Computed values

low-density a-InGaZnO4 model with ρ = 5.24 g·cm⁻³, O atom (bonded to 1 In, 1 Ga and 1 Zn; 3.90 Å from the defect) at an O vacancy holding one H (charge +1; as H on metal; the missing O was bonded to 2 In and 2 Zn; nearest metals Zn at 1.7 Å, In at 2.3 Å, Zn at 2.4 Å, In at 2.8 Å and Zn at 4.3 Å) by r2SCAN meta-GGA (remark: not checked against measurements; a learned potential made the glass; includes a lasting rearrangement of the glass; without the cell's charged background, about 0.2 eV higher per unit of positive charge; with the core hole its sign may differ) → ΔE_B(O 1s, initial state) with respect to the pristine-film O average -0.39 eV, initial-state O 1s core-level shift (CLS) from the same atom's binding energy in the pristine structure -1.02 eV